4H-SiC (space group P63mc), Mg on Si's site next to Si on C's site, in its lowest form at each charge | r²SCAN (remark: not checked against measurements) | V_rel (q = +3, E_F = VBM) 11.1 Å^3 | trace of the relaxation volume tensor for q = +3, E_F at the CBM 12.2 Å^3 | linear strain dependence of the formation energy under in-plane biaxial tension on (001), defect charge +3, Fermi level pinned at the valence band edge -359 meV/% | minimum ∂E_form/∂ε over orientations, uniaxial tension along [100] with lateral relaxation, charge state +3, Fermi level at E_v -264 meV/% | maximum strain derivative of the defect formation energy over orientations, uniaxial tension along [100], charge state +3, Fermi level at the VBM -84 meV/%
β-Ga2O3 (space group C2/m), Ca-Mg pair (Ca(Ga)–Mg(Ga)), in its lowest form at each charge | r²SCAN (remark: not checked against measurements) | V_rel (q = 0) 16.2 Å^3 | formation energy sensitivity to equibiaxial tensile strain in the (001) plane for the defect with charge 0, ∂E_form/∂ε -401 meV/% | strain coefficient of the formation energy for uniaxial stress along [100], tension positive, charge state q = 0 -140 meV/%
bixbyite In2O3 (space group Ia-3), Sn-O pair (Sn(In)–O(i)), in its lowest form at each charge | r²SCAN (remark: not checked against measurements) | V_rel (q = -1, E_F = VBM) 5.5 Å^3 | trace of the relaxation volume tensor for q = -1, E_F at the CBM 0.1 Å^3 | (dE_f/dε_∥)_min over orientations, (001) biaxial strain, tension positive, q = -1, E_F = E_VBM -64 meV/% | upper bound over defect orientations of the formation energy change per unit tensile biaxial strain in the (001) plane, charge -1, Fermi level at VBM -53 meV/% | minimum ∂E_form/∂ε over orientations, uniaxial tension along [110] with lateral relaxation, charge state -1, Fermi level at E_v -53 meV/% | maximum strain derivative of the defect formation energy over orientations, uniaxial tension along [110], charge state -1, Fermi level at the VBM 17 meV/%
alpha-Al2O3 (space group R-3c), Re on Al's site, in its lowest form at each charge | r²SCAN (remark: not checked against measurements) | V_rel (q = +1, E_F = VBM) 8.2 Å^3 | trace of the relaxation volume tensor for q = +1, E_F at the CBM 16.2 Å^3
α-quartz SiO2 (space group P3221), Ga on Si's site next to P on Si's site, in its lowest form at each charge | HSEsol (remark: not checked against measurements) | V_rel (q = 0) 0.2 Å^3 | formation energy sensitivity to equibiaxial tensile strain in the (001) plane for the defect with charge 0, ∂E_form/∂ε -4 meV/% | rate of change of the formation energy with uniaxial-stress tensile strain along [100], q = 0, lowest value over orientations -23 meV/% | strain sensitivity of the defect formation energy under [100] uniaxial tensile stress, signed maximum over orientations (q = 0) 25 meV/%
AlZr3 (space group Pm-3m), O-vacancy pair (O(i)–V(Al)) | r²SCAN | Ω_rel (supercell size: 216 sites) 1.5 Å^3 | distance from the point-defect atom to the closest aluminum atom 2.01 angstrom | O defect to vacant-site-center distance 2.38 angstrom | Bader charge of the O defect atom -1.60 e
ZnO, Ag-S pair (Ag(Zn)–S(O)), in its lowest form at each charge | HSE (remark: not checked against measurements) | V_rel (q = +3, E_F = VBM) 29.4 Å^3 | trace of the relaxation volume tensor for q = +3, E_F at the CBM 37.2 Å^3 | linear strain dependence of the formation energy under in-plane biaxial tension on (001), defect charge +3, Fermi level pinned at the valence band edge -368 meV/% | minimum ∂E_form/∂ε over orientations, uniaxial tension along [100] with lateral relaxation, charge state +3, Fermi level at E_v -131 meV/% | maximum strain derivative of the defect formation energy over orientations, uniaxial tension along [100], charge state +3, Fermi level at the VBM -73 meV/%
Ta2N (space group P-31m), Br migration by the interstitial mechanism, at the highest saddle for diffusion within the (001) plane, Br next to 6 Ta and 4 N | r²SCAN (remark: rough, from a coarse k-mesh) | relaxation volume 19.4 Å^3
alpha-quartz GeO2, Y-Y pair (Y(Ge)–Y(Ge)), in its lowest form at each charge | r²SCAN (remark: depends on the cell's size; not checked against measurements) | V_rel (q = 0) 20.8 Å^3 | formation energy sensitivity to equibiaxial tensile strain in the (001) plane for the defect with charge 0, ∂E_form/∂ε -68 meV/% | rate of change of the formation energy with uniaxial-stress tensile strain along [100], q = 0, lowest value over orientations -78 meV/% | strain sensitivity of the defect formation energy under [100] uniaxial tensile stress, signed maximum over orientations (q = 0) 37 meV/%
zinc-blende InP (space group F-43m), Re on In's site, in its lowest form at each charge | DD-r²SCAN | V_rel (q = 0) -14.4 Å^3 | formation energy sensitivity to equibiaxial tensile strain in the (001) plane for the defect with charge 0, ∂E_form/∂ε 58 meV/% | strain coefficient of the formation energy for uniaxial stress along [110], tension positive, charge state q = 0 29 meV/%
Si, In-Sb pair (In(Si)–Sb(Si)), in its lowest form at each charge | r²SCAN | V_rel (q = 0) 22.8 Å^3 | formation energy sensitivity to equibiaxial tensile strain in the (001) plane for the defect with charge 0, ∂E_form/∂ε -175 meV/% | rate of change of the formation energy with uniaxial-stress tensile strain along [110], q = 0, lowest value over orientations -87 meV/% | strain sensitivity of the defect formation energy under [110] uniaxial tensile stress, signed maximum over orientations (q = 0) -77 meV/%
polar orthorhombic HfO2 (space group Pca21), La-La pair (La(Hf)–La(Hf)), in its lowest form at each charge | HSE (remark: the pair may not be bound; not checked against measurements) | V_rel (q = -2, E_F = VBM) 29.5 Å^3 | trace of the relaxation volume tensor for q = -2, E_F at the CBM 26.7 Å^3 | linear strain dependence of the formation energy under in-plane biaxial tension on (001), defect charge -2, Fermi level pinned at the valence band edge -525 meV/% | slope of defect formation energy vs. tensile strain, uniaxial stress along [100], charge -2, Fermi level at the valence band edge -122 meV/%
CaF2 (space group Fm-3m), He at an interstitial site, in the lowest form on its migration path | HSE (remark: not checked against measurements) | V_rel (q = 0) 2.6 Å^3
cubic BN, As at an interstitial site, in the lowest form on its migration path | r²SCAN (remark: a rival form or path lies close; not checked against measurements) | V_rel (q = -1, E_F = VBM) 24.6 Å^3 | trace of the relaxation volume tensor for q = -1, E_F at the CBM 24.1 Å^3
monoclinic ZrO2, C-Sc pair (C(O)–Sc(Zr)), in its lowest form at each charge | HSE (remark: not checked against measurements) | V_rel (q = +1, E_F = VBM) 2.5 Å^3 | trace of the relaxation volume tensor for q = +1, E_F at the CBM 1.9 Å^3
diamond-cubic Ge (space group Fd-3m), S on Ge's site next to a vacancy of Ge, in its lowest form at each charge | DD-r²SCAN | V_rel (q = -1, E_F = VBM) -16.3 Å^3 | trace of the relaxation volume tensor for q = -1, E_F at the CBM -24.0 Å^3 | (dE_f/dε_∥)_min over orientations, (001) biaxial strain, tension positive, q = -1, E_F = E_VBM 75 meV/% | upper bound over defect orientations of the formation energy change per unit tensile biaxial strain in the (001) plane, charge -1, Fermi level at VBM 142 meV/% | minimum ∂E_form/∂ε over orientations, uniaxial tension along [110] with lateral relaxation, charge state -1, Fermi level at E_v 9 meV/% | maximum strain derivative of the defect formation energy over orientations, uniaxial tension along [110], charge state -1, Fermi level at the VBM 131 meV/%
ordered Hf0.5Zr0.5O2 (space group Pc), Sc-Y pair (Sc(Hf)–Y(Hf)), an ordered alloy, in its lowest form at each charge | r²SCAN (remark: not checked against measurements) | V_rel (q = 0) 12.5 Å^3 | formation energy sensitivity to equibiaxial tensile strain in the (001) plane for the defect with charge 0, ∂E_form/∂ε -166 meV/% | strain coefficient of the formation energy for uniaxial stress along [100], tension positive, charge state q = 0 -4 meV/%
GaN, Cd-Ge pair (Cd(Ga)–Ge(Ga)), in its lowest form at each charge | HSEsol (remark: not checked against measurements) | V_rel (q = 0) 6.8 Å^3 | formation energy sensitivity to equibiaxial tensile strain in the (001) plane for the defect with charge 0, ∂E_form/∂ε -139 meV/% | rate of change of the formation energy with uniaxial-stress tensile strain along [100], q = 0, lowest value over orientations -55 meV/% | strain sensitivity of the defect formation energy under [100] uniaxial tensile stress, signed maximum over orientations (q = 0) -42 meV/%
TaC (space group Fm-3m), Br bound to the Ta vacancy, Br next to 5 Ta and 9 C, host C displaced off the lattice sites | r²SCAN (remark: rough, from a coarse k-mesh) | relaxation volume 9.3 Å^3
bixbyite Y2O3, S at an interstitial site, in the lowest form on its migration path | HSE (remark: not checked against measurements) | V_rel (q = +2, E_F = VBM) 15.8 Å^3 | trace of the relaxation volume tensor for q = +2, E_F at the CBM 25.1 Å^3
zircon-type HfSiO4, Sc at the Hf position, in its lowest form at each charge | DD-r²SCAN (remark: not checked against measurements) | V_rel (q = -1, E_F = VBM) 1.3 Å^3 | trace of the relaxation volume tensor for q = -1, E_F at the CBM -2.6 Å^3 | linear strain dependence of the formation energy under in-plane biaxial tension on (001), defect charge -1, Fermi level pinned at the valence band edge -13 meV/% | slope of defect formation energy vs. tensile strain, uniaxial stress along [100], charge -1, Fermi level at the valence band edge -6 meV/%
cubic Sc2O3 (space group Ia-3), In at an interstitial site, in the lowest form on its migration path | r²SCAN (remark: a rival form or path lies close; not checked against measurements) | V_rel (q = +1, E_F = VBM) 18.0 Å^3 | trace of the relaxation volume tensor for q = +1, E_F at the CBM 19.4 Å^3
hexagonal La2O3, Hf-vacancy pair (Hf(La)–V(La)), in its lowest form at each charge | DD-r²SCAN (remark: not checked against measurements) | V_rel (q = -2, E_F = VBM) 4.3 Å^3 | trace of the relaxation volume tensor for q = -2, E_F at the CBM 3.3 Å^3 | linear strain dependence of the formation energy under in-plane biaxial tension on (001), defect charge -2, Fermi level pinned at the valence band edge 3 meV/% | minimum ∂E_form/∂ε over orientations, uniaxial tension along [100] with lateral relaxation, charge state -2, Fermi level at E_v -11 meV/% | maximum strain derivative of the defect formation energy over orientations, uniaxial tension along [100], charge state -2, Fermi level at the VBM 23 meV/%
GaAs, Cu-Sn pair (Cu(Ga)–Sn(Ga)), in its lowest form at each charge | DD-r²SCAN | V_rel (q = 0) 6.0 Å^3 | min. slope of formation energy vs. (001) biaxial tensile strain across orientational variants of the defect, charge 0 -69 meV/% | largest (most positive or least negative) strain derivative of the formation energy among defect orientations, (001) biaxial tension, q = 0 -3 meV/% | rate of change of the formation energy with uniaxial-stress tensile strain along [110], q = 0, lowest value over orientations -40 meV/% | strain sensitivity of the defect formation energy under [110] uniaxial tensile stress, signed maximum over orientations (q = 0) 26 meV/%